Calculated properties

formula; space group; system; functional; remark; result
beta-SiC; -; nearest-neighbor N_C–B_C pair; HSE06; -; "binding energy (positive if they attract) (B_C(0) + N_C(+1) → B_C–N_C(+1)) 0.12 eV; binding energy (positive if they attract) (B_C(-1) + N_C(+1) → B_C–N_C(0)) 0.50 eV"
HfZrO4; Pc; vacancy of O next to a vacancy of Zr, an ordered alloy; HSE06; v_Zr can rearrange into a lower defect; "binding energy (positive if they attract) (v_O(+2) + v_Zr(-4) → v_O–v_Zr(-2)) 3.00 eV; binding energy (positive if they attract) (v_O(+1) + v_Zr(-4) → v_O–v_Zr(-3)) 1.71 eV; binding energy (positive if they attract) (v_O(0) + v_Zr(-4) → v_O–v_Zr(-4)) 0.19 eV"
GaN; -; nearest-neighbor Si_Ga–C_Ga pair; r2SCAN; -; binding energy (positive if they attract) (C_Ga(+1) + Si_Ga(+1) → C_Ga–Si_Ga(+2)) 0.00 eV
monoclinic HfO2; -; nearest-neighbor Sn_Hf–Al_Hf pair; PBE0; -; "binding energy (positive if they attract) (Al_Hf(0) + Sn_Hf(0) → Al_Hf–Sn_Hf(0)) 0.07 eV; binding energy (positive if they attract) (Al_Hf(-1) + Sn_Hf(0) → Al_Hf–Sn_Hf(-1)) 0.09 eV; binding energy (positive if they attract) (Al_Hf(-1) + Sn_Hf(-2) → Al_Hf–Sn_Hf(-3)) 0.24 eV"